DFT results

the gas-phase reaction Mn(MeCp)(CO)3 + HF → MnF(CO)3 + MeCpH / r2SCAN-D4//PBE0-D3(BJ) (remark: not checked against measurements; the saddle lies below the separated products; the barrier from the reactants' complex may be much higher) / activation enthalpy at 298 K (one step, from separated reactants) 136.7 kJ/mol
gas-phase reaction In(OtBu)3 + H2O → In(OH)(OtBu)2 + tBuOH / r2SCAN-D4//PBE0-D3(BJ) (remark: not checked against measurements; the saddle lies below the separated products; the reactants first form a complex; the barrier from the reactants' complex may be much higher) / activation enthalpy at 298 K (one step, from separated reactants) -61.2 kJ/mol
the gas-phase reaction AlCl3 + HF → AlFCl2 + HCl / CCSD(T)//PBE0-D3(BJ) (remark: not checked against measurements; the saddle lies below the separated products; the reactants first form a complex; the barrier from the reactants' complex may be much higher) / activation enthalpy at 298 K (one step, from separated reactants) -35.8 kJ/mol
the gas-phase reaction SiI3N(C(CH3)(NCH(CH3)2))(CH(CH3)2) → CH3CH(CH3)NC(CH3)NC(CH3)CH3 + SiHI3 / RPBE//PBE0-D3(BJ) (remark: the same calculation in ωB97M-V missed its lab check on main-group barriers) / activation enthalpy at 298 K (one step) 187.3 kJ/mol
the gas-phase reaction HfCl4 + Si(NH2)3 → HfCl3 + SiCl(NH2)3, second reactant: a molecular model of a K centre, which is a threefold Si with an unpaired electron; surface modeled: silicon nitride / ωB97M-V//ωB97X-D3(BJ) (remark: not checked against measurements; the saddle lies below the separated products; another of the model's groups binds in the highest saddle, which may lie too low; strong spin-orbit coupling is left out) / activation enthalpy at 298 K (from separated reactants, doublet path) -74.9 kJ/mol
the gas-phase protolysis Ru(C2H5)Cp(CO)2 + HCOOH → Ru(C2H5)(HCOO)(CO)2 + CpH / PW6B95-D3(BJ)//ωB97X-D3(BJ) (ωB97X-V for some structures) (remark: the same calculation in ωB97M-V missed its lab check on activation energies) / activation enthalpy at 298 K (from separated reactants, singlet path) 131.6 kJ/mol
bimolecular oxidative-addition reaction between Ru(C$_{6}$H$_{6}$)(g) and NH$_{3}$(g) producing RuH(C$_{6}$H$_{6}$)(NH$_{2}$)(g) / PW6B95-D3(BJ)//ωB97X-D3(BJ) (ωB97X-V for some structures) (remark: the same calculation in ωB97M-V missed its lab check on activation energies) / activation enthalpy at 298 K (from separated reactants, triplet path) 16.1 kJ/mol
protolytic elimination of HCl from RhCl(CO)$_{2}$ + HCOOH to form Rh(HCOO)(CO)$_{2}$ in the gas phase / PW6B95-D3(BJ)//ωB97X-D3(BJ) (remark: the same calculation in ωB97M-V missed its lab check on activation energies) / activation enthalpy at 298 K (from separated reactants, singlet path) -29.3 kJ/mol
gas-phase oxygen atom transfer reaction MoOCl$_{4}$ + CO → MoCl$_{4}$ + CO$_{2}$ / PW6B95-D3(BJ)//ωB97X-D3(BJ) (remark: the same calculation in ωB97M-V missed its lab check on activation energies; a far lower saddle may exist) / activation enthalpy at 298 K (from separated reactants, singlet path) 143.2 kJ/mol
gas-phase reaction HfCp2Me2 + H2O → HfCp2Me(OH) + CH4 / r2SCAN-D4//PBE0-D3(BJ) (remark: not checked against measurements; the barrier from the reactants' complex may be much higher) / activation enthalpy at 298 K (one step, from separated reactants) 25.5 kJ/mol
gas-phase reaction Pb(OEt)2 → PbH(OEt) + MeCHO / ωB97M(2)//PBE0-D3(BJ) (remark: not checked against measurements; the saddle lies below the separated products) / activation enthalpy at 298 K (one step) 111.8 kJ/mol
the gas-phase reaction Zr(NMe2)3(OiPr) → Zr(NMe2)3(OH) + propene / ωB97M-V//PBE0-D3(BJ) (remark: not checked against measurements) / activation enthalpy at 298 K (one step) 269.8 kJ/mol / Gibbs energy of activation at 298 K and 1 bar (one step) 271 kJ/mol / Gibbs energy of activation at 500 K and 1 bar (one step) 270 kJ/mol / Gibbs energy of activation at 700 K and 1 bar (one step) 270 kJ/mol